{"formula": "tetragonal Al₄Ni", "sg": "I4/mmm", "case": "(1 1 0) surface, 3.9-Å-thick slab", "xc": "DFT (PBEsol)", "density of states within about 0.2 eV of the Fermi energy [states/eV per atom]": 0.554}
{"formula": "BaIr2B2", "sg": "I4/mmm", "xc": "DFT (PBEsol)", "density of states within about 0.2 eV of the Fermi energy [states/eV per atom]": 0.254}
{"formula": "hexagonal RuBa₃N₃", "sg": "P6₃/m", "case": "(0001) surface, 5.5-Å-thick slab", "xc": "DFT (PBEsol)", "density of states within about 0.2 eV of the Fermi energy [states/eV per atom]": 1.196}
{"formula": "tetragonal Pd₄Pt₅Ru", "sg": "P4/mmm", "case": "(1 1 0) surface, 3.9-Å-thick slab", "xc": "DFT (PBEsol)", "density of states within about 0.2 eV of the Fermi energy [states/eV per atom]": 1.656}
{"formula": "hexagonal NbCaB₄", "sg": "P6/mmm", "case": "(11-20) surface, 6.2-Å-thick slab", "xc": "SOGGA", "density of states within about 0.2 eV of the Fermi energy [states/eV per atom]": 0.559}
{"formula": "CoPdNi", "sg": "C2/m", "case": "(100) surface, 10.6 Å film", "xc": "HSE06 hybrid DFT", "density of states within about 0.2 eV of the Fermi energy [states/eV per atom]": 0.289, "spin polarisation of the electronic states near the Fermi level [%]": -21.58, "maximum site-projected spin moment [μ_B]": 2.269}
{"formula": "La6RhCo2", "sg": "P-31m", "xc": "HSE06 hybrid DFT", "density of states within about 0.2 eV of the Fermi energy [states/eV per atom]": 0.727}
{"formula": "hexagonal Ga₃RhY₂", "sg": "P6₃/mmc", "case": "(10-10) surface, 14.2-Å-thick slab", "xc": "vdW-DF-C09", "density of states within about 0.2 eV of the Fermi energy [states/eV per atom]": 0.505}
{"formula": "AlAuTa₂", "case": "(110)-oriented film, ca. 8 Å thick, outermost aluminum exchanged for gallium", "xc": "DFT (PBEsol)", "density of states within about 0.2 eV of the Fermi energy [states/eV per atom]": 0.807}
{"formula": "fcc Pd", "xc": "r²SCAN+SOC", "density of states within about 0.2 eV of the Fermi energy [states/eV per atom]": 2.107, "⟨v_F⟩ [10⁵ m/s]": 2.906}
{"formula": "NbCo4Al5", "sg": "P4/mmm", "case": "(110) surface, 6.0 Å film", "xc": "DFT (PBEsol)", "density of states within about 0.2 eV of the Fermi energy [states/eV per atom]": 0.908}
{"formula": "cubic ZnCuNiRh", "sg": "F-43m", "case": "(1 1 0) surface, 4.1-Å-thick slab", "xc": "PBEsol+SOC", "density of states within about 0.2 eV of the Fermi energy [states/eV per atom]": 1.371, "maximum site-projected spin moment [μ_B]": 0.477, "largest magnitude of the atomic orbital moment μ_L [μ_B]": 0.061}
{"formula": "tetragonal BiTaTi₂", "sg": "P4/mmm", "case": "(1 1 0) surface, 7.4-Å-thick slab", "xc": "HISS", "density of states within about 0.2 eV of the Fermi energy [states/eV per atom]": 0.495}
{"formula": "Ti5Fe4Ga", "sg": "P4/mmm", "case": "(101) surface, 8.6 Å film", "xc": "HSE06 hybrid DFT", "density of states within about 0.2 eV of the Fermi energy [states/eV per atom]": 0.369}
{"formula": "rhombohedral TiWHf₂C₄", "sg": "R3m", "case": "(11-20) surface, 7.9-Å-thick slab", "xc": "DFT-LDA", "density of states within about 0.2 eV of the Fermi energy [states/eV per atom]": 0.327}
{"formula": "Ca2Pd3", "sg": "P4/mbm", "case": "(100) surface, 3.5 Å film", "xc": "DFT (PBEsol)", "density of states within about 0.2 eV of the Fermi energy [states/eV per atom]": 0.448}